Simulation summary

- KRbCl2F2 (Cmcm): SevenNet-l3i5 (machine-learned potential) formation energy from the elements -1.85 eV per atom
- Co2CeP2 (I4/mmm): SevenNet-0 (machine-learned potential) formation energy from the elements -1.02 eV per atom
- CuNa2RbO2 (Pnnm): optB88-vdW (remark: doubtful: it includes the strain energy of another functional's geometry) formation energy from the elements -1.33 eV per atom
- Nb2Si (I4/mcm): DFT (r2SCAN) formation energy from the elements -0.63 eV per atom
- SnZrVSe6 (R3): DFT (PBEsol) (remark: doubtful: it includes the strain energy of another functional's geometry) formation energy from the elements -0.68 eV per atom
- ZnGa3Al4 (Imm2): PET-OMAD-S (machine-learned potential) formation energy from the elements 0.05 eV per atom
- AgLiSO4 (I-4): DFT (r2SCAN) formation energy from the elements -1.54 eV per atom
- Cd5S3Se2 (I-4m2): DFT (PBEsol) formation energy from the elements -0.61 eV per atom
- Fe4Y2SiGe3 (Amm2): PET-OMat-S (machine-learned potential) formation energy from the elements -0.52 eV per atom
- Sn3Ge (C2/m): PET-MAD-S 1.6 (machine-learned potential) formation energy from the elements 0.06 eV per atom
- Zn2AuLa (R3m): vdW-DF-C09 formation energy from the elements -0.41 eV per atom
- K2HSCl (P21/m): DFT (r2SCAN) formation energy from the elements -1.44 eV per atom
- AlAgZr2 (P4/mmm): DFT (r2SCAN) formation energy from the elements -0.29 eV per atom
- Fr6O2IBr (P-6m2): DFT (r2SCAN) formation energy from the elements -1.46 eV per atom
- Ca2NiAuN (P4/mmm): DFT (PBEsol) formation energy from the elements -0.74 eV per atom
- Ag2LaSrSb2 (P-3m1): vdW-DF-cx formation energy from the elements -0.76 eV per atom
- MgTiIrGa (F-43m): DFT (PBEsol) formation energy from the elements -0.57 eV per atom
- GaCuRhMg (F-43m): DFT (r2SCAN) formation energy from the elements -0.40 eV per atom
- Sr3CaTe4 (Cmmm): hybrid DFT (HSE06) formation energy from the elements -1.92 eV per atom
- GaNiSc (P63/mmc): PET-OMat-S (machine-learned potential) formation energy from the elements -0.63 eV per atom
- TiTe (titanium monotelluride) (Pnma): DFT (r2SCAN) formation energy from the elements -0.77 eV per atom
- Li2ZrF6 (P-31m): r²SCAN+D3(BJ)-ATM formation energy from the elements -3.71 eV per atom
- Hf2N2S (Immm): DFT-LDA (remark: doubtful: it includes the strain energy of another functional's geometry) formation energy from the elements -1.97 eV per atom
- BaIn2O4 (I41/amd): DFT (r2SCAN) formation energy from the elements -2.11 eV per atom